crystal, symmetry, system, theory, result
rock-salt zirconium carbide, Fm-3m, "Rh-on-Zr substitution (Rh_Zr), site fraction 1/16", r²SCAN+SOC, density of states within about 0.4 eV of the Fermi energy 0.248 states/eV per atom
Mg2Pd3Pb, C2/m, -, vdW-DF-cx, calculated electronic band gap 0.00 eV